Calculated properties

compound	space group	system	functional	net cell magnetic moment change ΔM for one added Ag atom [μB]
orthorhombic B1 N1 Zr2	#63	silver interstitial defect (Ag$_{\mathrm{i}}$)	r²SCAN	0.00
monoclinic zirconium dioxide	#14	silver interstitial defect (Ag$_{\mathrm{i}}$)	r²SCAN	0.00
rhombohedral scandium carbodiimide	#167	silver interstitial defect (Ag$_{\mathrm{i}}$)	r²SCAN	1